DFT results

Crystal  Space group  Method  Result
Sr2SnO(PO4)2  C2/c  DFT-HSE06  calculated minimum direct energy gap 5.58 eV; calculated E_gap with SO coupling 5.56 eV; calculated direct band gap with SOC 5.58 eV
(PCl4)(ICl2)  P-42_1m  DFT-HSE06  calculated minimum direct energy gap 3.36 eV; calculated E_gap with SO coupling 3.04 eV; calculated direct band gap with SOC 3.14 eV
CsCeS3  C2/m  DFT-HSE06  calculated minimum direct energy gap 1.36 eV; calculated E_gap with SO coupling 1.20 eV
C10H18Al2N2O12  C2  DFT-HSE06  calculated minimum direct energy gap 6.67 eV; calculated E_gap with SO coupling 6.62 eV
Ba2SrUO6  R-3  DFT-HSE06  calculated minimum direct energy gap 4.21 eV; calculated E_gap with SO coupling 3.87 eV; calculated direct band gap with SOC 3.90 eV
Na3Fe2Se4  Pnma  DFT-HSE06  calculated minimum direct energy gap 2.33 eV
FrAgPaS3  Cmcm  DFT-HSE06  calculated minimum direct energy gap 2.64 eV
Y3GaSe6  Cmc2_1  DFT-HSE06  calculated minimum direct energy gap 2.42 eV; calculated E_gap with SO coupling 2.33 eV
Li3CuSe2  Ibam  DFT-HSE06  calculated minimum direct energy gap 3.15 eV; calculated E_gap with SO coupling 3.12 eV
Tl2PbCeSe4  P2/m  r2SCAN+rVV10  calculated minimum direct energy gap 0.22 eV; calculated E_gap with SO coupling 0.07 eV
Ca2BiH  P4/nmm  DFT-HSE06  calculated minimum direct energy gap 1.78 eV; calculated E_gap with SO coupling 0.46 eV; calculated direct band gap with SOC 1.39 eV
C19H13Cl2NO2S  P-1  r2SCAN+rVV10  calculated minimum direct energy gap 3.05 eV